Computed values

monoclinic Sn₂Ta₂O₇ (C2/m), +2% equibiaxial strain in (001)
functional: PBEsol
mean electron mass: 1.11 electron masses

orthorhombic PbMg₂Se₂Te (Immm), ε = +2.25% along [001], all other strain components zero
functional: r²SCAN
mean electron mass: 0.32 electron masses

trigonal MgHgCdTe₃ (P3m1)
functional: PBEsol
mean electron mass: 0.04 electron masses

SnGeO4 (Cmmm), +2.4% biaxial strain in the (100) plane
functional: PBEsol
mean electron mass: 0.16 electron masses